Computed values

[r2SCAN+rVV10//rev-vdW-DF2] reaction Ir(C2H4)2(acac)(g) + 1.528 B2H6(g) → Ir(s) + 1/2 Hacac(g) + 11/6 CH3CHCH2(g) + CO(g) + 55/18 BH3(g), Hacac: acetylacetone (enol), acac: acetylacetonate (remark: this method missed its lab check, putting depositions too far uphill): ΔEel for the reaction = 3.56 eV, Gibbs free energy of reaction at 200 °C and 1 bar partial pressure of each gas = 0.11 eV, Gibbs free energy of reaction at 300 °C and 1 bar partial pressure of each gas = -0.52 eV, Gibbs free energy of reaction at 400 °C and 1 bar partial pressure of each gas = -1.14 eV
[HSE06] C_i defect near the interface of nitrided SiO2 on the (11-20) face of 4H-SiC, 0.9 Å into the 4H-SiC from interface 2, bonded to 1 O at charge +2, bonded to 1 N + 3 Si at charge -2 (remark: one site in one model; this method missed its lab check; includes rebonding): E_opt(0 → -1) above EV of 4H-SiC = 3.55 eV, Franck-Condon shift in the final state of the 0 → -1 charge transition = 0.71 eV, E_opt(-1 → 0) above EV of 4H-SiC = 1.85 eV, Franck-Condon shift in the final state of the -1 → 0 charge transition = 0.99 eV, mass-weighted structural difference between the equilibrium geometries in charge states 0 and -1 = 3.4 amu^½ Å
[HSE06 ΔSCF on r2SCAN+rVV10 geometries] a-HfO2 with OH coverage of 6.7 nm⁻², surface Hf atom (bonded to 6 O, and to Cl of the adsorbate; 1.3 Å below the adsorbate-free surface's top heavy atom) beside reacted GeCl4 (split into Cl3Ge (on O) and Cl (on Hf)), coverage 0.84 per nm² (remark: its lab check passed, but had no case like this; one small patch, and a learned potential made the glass; its calibration, in a metal, may not carry over; other products may be lower; less sure for a transition metal in a compound): EB(Hf 4f7/2) (adsorbate-free surface E_vac = 0, calibrated to one experimental line) = 21.44 eV
[HSE06//r2SCAN+rVV10] F-bearing fluorinated hexagonal La2O3(0001), restructured, after 3.3 HF/nm² have adsorbed, reaction HF(g) → HF(surface, split or whole), 1.20 nm² cell (remark: not checked against measurements; a rebuilt layer, which a real surface needn't reach): avg. reaction energy, zero to current coverage = -1.31 eV, ΔEr averaged over the coverage interval starting at 1.7 nm⁻² and ending at this coverage = -1.54 eV
[dielectric-dependent r2SCAN hybrid on r2SCAN geometries] cubic AlAs in F-43m, No. 216, Si_Al at the Al core of the 30° Shockley partial dislocation, Burgers vector 1/6⟨112⟩, line along ⟨110⟩, glide plane (111), core structure: glide set, with its core atoms paired along the line, one defect per 16.1 Å of line (remark: the same calculation in r2SCAN missed its lab check in Si; includes the potential of a charged line, which depends on the cell): Eb to the dislocation (q = +1, Eb > 0 attractive) = 1.13 eV
[HSE06 ΔSCF] monoclinic HfO2(001)/amorphous SiO2 stack, Hf atom (bonded to 5 O at 1.98 to 2.26 Å and 1 Hf at 3.23 Å; 1.8 Å from the defect's centre; 1.6 Å into the monoclinic HfO2 from the interface) at an O vacancy (charge 0; 0.8 Å into the monoclinic HfO2 from the interface) in a stack (remark: atoms' shifts narrowly missed their lab check; one small model of the interface; the frozen core made Hf's shifts 21% too large in test molecules): Hf 4f core-level shift relative to the same atom in the defect-free structure = -0.11 eV
[r2SCAN with semicore states] amorphous multicomponent oxide with In, Ga and Zn cations in a mole ratio of 1:4:1, O atom (bonded to 4 Ga at 1.85 to 2.26 Å), defect-free, quenched sample 4 (remark: such values missed their lab check; a learned potential made the glass): ¹⁷O NMR quadrupolar coupling parameter C_Q = 2.98 MHz
[harmonic transition-state theory on rev-vdW-DF2] reaction Ru(dmpd)2* → Ru(dmpd)* + dmpd* on Ru(10-15) precovered with 5.9 CO per nm², 1.69 nm² cell, dmpd: 2,4-dimethylpentadienyl (remark: this method missed its lab check on clean surfaces' barriers; a lower path may have been missed; DFT didn't follow the whole path; may be too fast, as any rise to the separated fragments isn't counted): log10 kf(200 °C) in s⁻¹ = 10.9, log10 kf(300 °C) in s⁻¹ = 11.3, log10 kf(400 °C) in s⁻¹ = 11.6
[G0W0@ωB97X-D3(BJ)//ωB97X-D3(BJ)] gaseous PHMe2, name: dimethylphosphine (remark: not checked against measurements): negative of the energy of occupied level 7 relative to vacuum, counted from the highest, degenerate levels grouped = 22.6 eV, negative of the energy of occupied level 8 relative to vacuum, counted from the highest, degenerate levels grouped = 23.8 eV
[G0W0@ωB97X-D3(BJ)//ωB97X-D3(BJ)] gaseous Zn(iPr), name: isopropylzinc (remark: not checked against measurements): negative of the energy of occupied level 7 relative to vacuum, counted from the highest, degenerate levels grouped = 14.8 eV, negative of the energy of occupied level 8 relative to vacuum, counted from the highest, degenerate levels grouped = 15.1 eV, negative of the energy of occupied level 9 relative to vacuum, counted from the highest, degenerate levels grouped = 15.3 eV, negative of the energy of occupied level 10 relative to vacuum, counted from the highest, degenerate levels grouped = 16.3 eV, negative of the energy of occupied level 11 relative to vacuum, counted from the highest, degenerate levels grouped = 16.3 eV, negative of the energy of occupied level 12 relative to vacuum, counted from the highest, degenerate levels grouped = 16.5 eV
[rev-vdW-DF2//r2SCAN+rVV10] GaEt3 adsorbed on bare β-Si3N4(0001), coverage 0.67 per nm², intact (remark: not checked against measurements; partly dissociated, with a bond stretched by over 18%; the surface is metastable, as it has a lower form; at best metastable, as a reacted form is lower in r2SCAN+rVV10): binding energy to the surface (negative if bound) = -3.23 eV
[r2SCAN+rVV10] bare TiN(100), reaction RuO4 → RuO3* + O* (dissociative adsorption), 1.16 nm² cell (remark: this method missed its lab check on barriers; a higher saddle may lie on the way; other bonds change too; the saddle covers only a later part of the step; the saddle covers only part of the step): activation energy of the reverse reaction = 0.82 eV
[r²SCAN] hexagonal Pd2Si in P-62m, No. 189, Cl_i center, under 1 bar of Cl2, if no compound forms (remark: not checked against measurements): log₁₀ solubility of Cl (Cl/host atomic ratio) at 100 °C = -34.1, log₁₀ solubility of Cl (Cl/host atomic ratio) at 400 °C = -21.0, log₁₀ solubility of Cl (Cl/host atomic ratio) at 800 °C = -14.9
[r²SCAN] 2H-MoS2, N_S–P_S center, 2H polytype, at the measured lattice, charge 0, C3v symmetry, local vibrational mode: the highest of 2, 2-fold degenerate (remark: the structure may be metastable in r2SCAN): proportion of the vibrational mode's kinetic energy localised on the nitrogen of the defect = 0.90, largest single-atom fractional contribution to the mode kinetic energy among the 3 Mo neighbors 2.00 Å away from the N of the defect = 0.03, 2nd largest fractional contribution to the mode kinetic energy among the 3 Mo neighbours 2.00 Å away from the N of the defect = 0.03, fraction of the mode's kinetic energy on a Mo atom 2.00 Å from the defect's N atom (3rd largest fraction among 3 such atoms) = 0.03
[PW6B95-D3(BJ)//ωB97X-D3(BJ)] gas-phase conversion of SiH3F to SiH4 via protonolysis by H2 with release of HF: H(products) − H(reactants) at 298 K = 113.0 kJ/mol
[r²SCAN] W_i in amorphous LaAlO3, charge +2, mean over cells' lowest sites (remark: this method missed its lab check; a learned potential made the glass): d_min(W–X), X = any neighbouring atom = 1.92 angstrom
[transition-state theory on HSE06-D3(BJ)//r2SCAN+rVV10] otherwise clean (001) surface of GaAs in the β2(2×4) structure, reaction SH* → S* + H* (decomposition of an adsorbed fragment; the group's H moves to a surface As atom that is three or more bonds from its site, and its S atom bonds to a surface Ga atom that is two bonds from its site) at a threefold atom at the trench's edge and the dimer atom that it bears (Ga-SH and As-H), 2.55 nm² cell (remark: r2SCAN+rVV10 missed its lab check on barriers): common logarithm of the reaction rate constant over the barrier (s⁻¹) at T = 400 °C = 5.0, common logarithm of the reaction rate constant over the barrier (s⁻¹) at T = 550 °C = 6.2, common logarithm of the reaction rate constant over the barrier (s⁻¹) at T = 700 °C = 7.0
[PBE0-D3(BJ) on r2SCAN+rVV10 geometries] a-C:H with 36 at.% H (modeled as C96H54), reaction C=C + HBr → C(Br)-CH of one molecule with one C=C bond, at one 1.34 Å bond picked as typical, with the attacked C bonded to 1 H and 2 C, and the double bond's other C to 3 C at angles of 113° and 127° to the bond (remark: the same calculation in r2SCAN+rVV10 missed its lab check on reaction energies; the glass is a bond-switching model): energy of the product minus that of the free molecule plus the empty glass = 0.41 eV
[r2SCAN+rVV10 on rev-vdW-DF2 geometries] bare Au(111) substrate, ordered monolayer of the amine C10H6F17N (R-NH2 → RNH2*, R = 1H,1H,2H,2H-perfluorodecyl), 3.43 molecules per nm², 1 per cell (remark: not checked against measurements; without the herringbone reconstruction): SAM formation energy per molecule vs the unfunctionalized surface and gas-phase precursor (negative if exothermic) = -1.61 eV, work function of the unfunctionalized surface = 5.28 eV
[r²SCAN] cubic Nb in Im-3m, No. 229, suspended 1.54 nm diameter [110]-oriented nanowire, 48 atoms per repeat, 300 K, current along the wire, by projection on atomic spheres (remark: magnetic here, unlike the bulk, perhaps spuriously; functionals differ widely on its moments; its moments gain little, and may vanish with more k-points): G_undercoordinated/G_total (ballistic) = 59.0 %
[ωB97M-V/SMD//B3LYP-D4] HF cleavage of the Si-O bond in Si(CF3)(OH)2-OSiH3, a cluster model of a low-k film or silane monolayer, in aqueous solution, 3 further explicit waters, etchant at 1 mol/L, associative path (remark: this method missed its lab check; the change with temperature is unreliable): Gibbs energy of activation at 80 °C taken as the largest increase from the reactants or any preceding minimum = 40.0 kJ/mol, log₁₀(k_TST/s⁻¹) per bond (80 °C, [etchant] = 1 M) = 6.9
[HSE06 on r2SCAN+rVV10 geometries] Ga-doped polar orthorhombic ZrO2 (Pca2₁) with Ga on 6.25% of cation sites and charge-compensating vacancies on 1.56% of O sites, clamped to the polar phase's (001) plane at +2% biaxial strain, in its own lowest orientation, one quasi-random Zr30Ga2O63 cell (remark: not checked against measurements): E_HOMO − E_HOMO(polar Pca2_1 film), anion-aligned = -0.02 eV, CBM relative to the polar Pca21 film's CBM, anion-aligned = 0.03 eV
[r2SCAN+rVV10] one Se atom on free-standing graphene with a divacancy whose 4 rim atoms each carry one H (remark: barely checked against measurements; a lower state that displaces an atom of the sheet isn't counted): binding energy at the most stable site (relative to the free atom, positive if bound) = 1.15 eV
[r²SCAN] tetragonal Al3Ti in I4/mmm, No. 139, suspended 1.29 nm diameter [100]-oriented nanowire, D022 structure, 32 atoms per repeat, as Al24Ti8, 300 K, current along the wire, by projection on atomic spheres (remark: magnetic here, unlike the bulk, perhaps spuriously): G_undercoordinated/G_total (ballistic) = 67.0 %